DFT results

Q: What does vdW-DF2 give for orthorhombic USeTe (1 1 0) in Pnma (7.3-Å-thick slab) (remark: doubtful: it includes the strain energy of another functional's geometry)?
A: The surface energy per unit area is 0.3 J m-2.